When monoclinic Pd2B (space group C2/m, #12) is calculated with r²SCAN, the crystallographic density Dx is 10.31 g/cm^3, the average nearest-neighbor distance is 2.110 Å, the a is 8.951 Å, the lattice parameter b is 3.032 Å, the lattice parameter c is 6.590 Å and the conventional unit cell angle β is 126.3 degrees. In experiments on Pd2B (orthorhombic, Pnnm), the density is 9.93 g/cm³ (theoretical density). When hexagonal BeLiP (space group P6_3/mmc, #194) is calculated with r²SCAN, the crystallographic density Dx is 1.850 g/cm^3, the average nearest-neighbor distance is 2.325 Å, the a is 3.619 Å, the lattice parameter c is 7.424 Å and the mean bond length between the P site and its 3 nearest neighbours is 2.090 Å. Measurements on BeLiP (anti-PbFCl type, P4/nmm) find a density of 1.98 g/cm³.